Calculated properties

tetragonal Al2Cu [I4/mcm, No. 140], Sc substituting for Al (ScAl), element-rich limits at μ_i = μ_i(pure element) or where a vacancy formation energy reaches zero, other compounds neglected / PBEsol on r²SCAN geometries (remark: not checked against measurements) / Sc impurity formation energy in the Cu-rich limit, referenced to bulk Sc: -0.95 eV / Sc impurity formation energy in the Al-rich limit, referenced to bulk Sc: -0.69 eV
α-cristobalite SiO2(101) with 4.9 single silanols per nm², C atom (bonded to H, 2 C and La; one of 12 alike) of intact adsorbed La(iPrCp)3, coverage 0.61 per nm² / r²SCAN+rVV10 / height relative to the topmost heavy atom of the surface before adsorption: 3.2 Å
regular Si-N bond near the interface of nitrided SiO2 on the polar faces of 4H-SiC, 0.3 Å into the amorphous SiO2 from interface 1, the Si face, (0001), of 4H-SiC against nitrided SiO2, total charge 0, reaction: Si-N + HF → Si-F + H-N / HSE06 (remark: one path at one site in one model; an end point may not be fully relaxed; the path dips below its start; not checked against measurements) / energy difference between final and initial states, E_f − E_i: 0.47 eV
a-GaZnO (Ga:Zn = 5:1), Ga atom (bonded to 5 O; 3.27 Å from the defect) at an O vacancy holding two H (charge 0; as two H on metals; the missing O was bonded to 3 Ga; nearest metals Ga at 1.9 Å, Ga at 2.1 Å, Ga at 2.6 Å, Ga at 3.0 Å and Ga at 3.4 Å) / r2SCAN (remark: such values missed their lab check; a learned potential made the glass) / ⁷¹Ga quadrupolar coupling constant C_Q: -16.7 MHz / quadrupolar asymmetry parameter η_Q: 0.43
amorphous phase of In-Ga-Zn-O with 3:1:1 cation stoichiometry, In atom (bonded to 6 O at 2.06 to 2.32 Å), non-defective cell, melt-quench realization 6 / r2SCAN (remark: such values missed their lab check, which had only other elements; a learned potential made the glass) / C_Q (e²qQ/h) of ¹¹⁵In: -307 MHz / quadrupolar asymmetry parameter η_Q: 0.45
reaction TiCpCl3* → TiCpCl2* + Cl* on Al-terminated γ-TiAl(110) precovered with 7.3 CH3 per nm², surface cell area 1.37 nm² / rev-vdW-DF2 (remark: the surface itself rearranges; counts from the reactant's rearranged layer) / d(Ti–Cl) at the transition state for the bond being cleaved: 2.88 Å / imaginary frequency of the transition state (magnitude, rigid slab): 89 cm⁻¹ / transition-state net Bader charge of the adsorbate: -1.26 e / E_ZPE(TS) − E_ZPE(IS): -0.01 eV
a-InZnO (In:Zn = 1:1), O atom (bonded to 2 In and 1 Zn; to 3 In and 1 Zn without the defect; 3.64 Å from the defect) at interstitial H (charge -1; as H on metal; nearest metals Zn at 1.6 Å, In at 2.0 Å, Zn at 2.4 Å, Zn at 2.7 Å and Zn at 3.1 Å) / HSE06 on r²SCAN geometries (remark: such values missed their lab check; a learned potential made the glass; usually not the lowest form at this charge; includes a lasting rearrangement of the glass) / nuclear quadrupole coupling constant C_Q of ¹⁷O: -2.91 MHz
rhombohedral LaAlO3 [R-3c], N on O's site next to a vacancy of Al, in its lowest form at each charge / HSE06 (remark: rough, as the host's stress is far from linear; the supercell may bias an open shell's anisotropy; it may have changed its form; not checked against measurements) / formation energy at -2% (001) biaxial strain relative to the unstrained crystal, charge state +1, Fermi level at the valence band maximum: 207 meV